Calculated properties

Crystal & Space group & observed & Functional & Shear modulus [GPa] & Modulus of elasticity in tension [GPa] & Lateral contraction ratio ν & Volumetric mass density [g/cc] & Hydrostatic bulk modulus [GPa] & Universal anisotropy index A^U \\
\hline
Ir2HfAl & I4/mmm & - & DFT-r2SCAN & 115 & 298 & 0.29 & 15.8 & 237 & 0.38 \\
NiLa$_{2}$P & Cmcm & - & r2SCAN+rVV10 & 28.2 & 72.9 & 0.29 & 5.86 & 57.3 & 1.1 \\
MnAl$_{2}$(PO$_{4}$)$_{2}$(OH)$_{2}$·8H$_{2}$O & P-1 & - & r2SCAN+U & 33.6 & 84.7 & 0.26 & 2.35 & 56.5 & 0.77 \\
RbPO$_{2}$F$_{2}$ (rubidium difluorophosphate) & Pnma & - & DFT-r2SCAN & 8.5 & 22.2 & 0.30 & 3.08 & 17.1 & 0.76 \\
Ni$_{2}$BaGe$_{2}$ & Pnma & - & DFT-r2SCAN & 35.3 & 89.8 & 0.27 & 6.48 & 61.6 & 0.78 \\
Y2Pd4AlSn & P-3m1 & - & DFT-r2SCAN & 38.8 & 105 & 0.35 & 7.98 & 113 & 0.11 \\
Ba3B2S6 & C2/c & - & r2SCAN+rVV10 & 19.8 & 50.3 & 0.27 & 3.60 & 36.5 & 0.10 \\
low-temperature germanium disulfide & Fdd2 & density = 3.01 g/cm³ (orthorhombic, 298 K); GeS2 (amorphous): shear modulus = 6.06 GPa (glass, listed for glass transition range), Young's modulus = 20 GPa, bulk modulus = 13.5 GPa & r2SCAN+rVV10 & 14.6 & 36.1 & 0.24 & 2.99 & 20.3 & 2.0 \\
PtBa$_{5}$Se$_{4}$ & I4/mmm & - & r2SCAN+rVV10 & 22.9 & 57.8 & 0.26 & 5.64 & 40.9 & 1.2 \\
Ga$_{3}$RuSc$_{2}$ & R-3m & - & DFT-r2SCAN & 72.0 & 181 & 0.26 & 6.66 & 125 & 0.37 \\
Hf2Fe3Al & P63/mmc & - & DFT-r2SCAN & 90.6 & 225 & 0.24 & 10.3 & 144 & 0.37 \\
In$_{3}$Ag$_{3}$Zr$_{2}$ & Pmmm & - & DFT-r2SCAN & 31.7 & 85.9 & 0.35 & 8.65 & 96.8 & 3.6 \\
VCu$_{3}$Ba$_{2}$S$_{6}$ & C2/c & - & DFT-r2SCAN & 17.5 & 46.1 & 0.32 & 4.46 & 39.4 & 0.38 \\
NiCo$_{3}$ & P2$_{1}$/m & - & DFT-r2SCAN & 108 & 280 & 0.30 & 9.23 & 228 & 0.16 \\
Zn(IO$_{3}$)$_{2}$·2H$_{2}$O & P-1 & Zn(IO3)2(H2O)2 (phase not stated): density = 4.223 g/cm³ (298 K) & r2SCAN+rVV10 & 22.4 & 55.8 & 0.25 & 4.45 & 34.2 & 1.2 \\
CuAs2O4 & P42/mbc & density = 4.49 g/cm³ (trippkeite, single crystal) & DFT-r2SCAN & 16.9 & 43.7 & 0.29 & 4.41 & 29.7 & 6.1 \\
MgCa$_{2}$AsN & P4/mmm & - & DFT-r2SCAN & 62.3 & 146 & 0.17 & 3.35 & 73.6 & 0.11 \\
Zr6RhAl2 & P-62m & - & DFT-r2SCAN & 56.5 & 145 & 0.28 & 6.27 & 111 & 0.01 \\
Ni3PtZn4 & Pmmm & - & DFT-r2SCAN & 69.1 & 183 & 0.33 & 10.7 & 175 & 1.7 \\
NdMo2SbO9 & C2/c & - & DFT-r2SCAN & 24.8 & 63.3 & 0.27 & 4.64 & 45.4 & 0.54 \\
Y$_{3}$Si$_{5}$ON$_{9}$ & Pbcm & - & DFT-r2SCAN & 118 & 291 & 0.24 & 4.26 & 184 & 0.02 \\
Ag$_{5}$Sb & C2/m & - & DFT-r2SCAN & 17.1 & 48.1 & 0.41 & 9.78 & 88.0 & 3.8 \\
V$_{3}$TiO$_{8}$ & Cc & - & r2SCAN+U & 61.5 & 164 & 0.34 & 3.92 & 168 & 0.19 \\
Y3InTe6 & Cmc21 & - & r2SCAN+rVV10 & 21.8 & 56.1 & 0.29 & 5.78 & 44.3 & 0.43 \\